Calculated properties

InGaZnO₄ (amorphous, low density, 5.24 g/cm³), O atom (of a hydroxyl; neighbours Ga at 1.88 Å (which has 4 O), Zn at 2.17 Å (4 O); H at 0.972 Å; 0.97 Å from the defect) at interstitial H (charge +1; as a hydroxyl; nearest metals Ga at 2.4 Å, Zn at 2.7 Å, Zn at 2.9 Å, Zn at 2.9 Å and Ga at 3.1 Å) | r2SCAN ΔSCF (remark: a learned potential made the glass; without the cell's charged background, about 0.2 eV higher per unit of positive charge) | E_B(O 1s) − ⟨E_B(O 1s, defect-free film)⟩ 1.75 eV
clean (111) surface of rhodium, O atom (bonded to Mo, and to Rh of the surface; one of 2 alike) of intact adsorbed MoO2Cl2, coverage = 1.01/nm2 | RPBE ΔSCF on r2SCAN+rVV10 geometries (remark: not checked against measurements; at best metastable, as a reacted form is lower) | O 1s core-electron binding energy shift (ΔCEBE) relative to O bound to Mo in an isolated MoO₂Cl₂ molecule once the adsorbate-free substrate's work function is added -3.32 eV